- Ca(VO)2(PO4)2 [Fdd2]: HSE (remark: the magnetic order is undecided) magnetization M 0.13 μB per atom
- Cs2NiFe(CN)6 [Fm-3m]: r²SCAN+rVV10 mass density 3.39 g/cm³, decomposition energy ΔEd (compound minus competing phases) 18 meV per atom, cohesive energy 5.62 eV/atom
- RhPS [P213]: HSE theoretical E_gap 2.23 eV
- YNiGe2 [Cmcm], (131) surface, no spin: r²SCAN specific surface energy 1.07 J/m²